At the DD-RSH-CAM level, vanadium (V, which isn't a vacancy) on B's site in BN in F-43m shows a r_min(V–N), charge state q = +2 of 1.73 Å, a displacement of V from the lattice site in charge state +2 of 0.02 Å, a r_min(V–N), charge state q = +1 of 1.77 Å, a displacement of V from the lattice site in charge state +1 of 0.02 Å, a r_min(V–N), charge state q = 0 of 1.81 Å and a displacement of V from the lattice site in charge state 0 of 0.01 Å.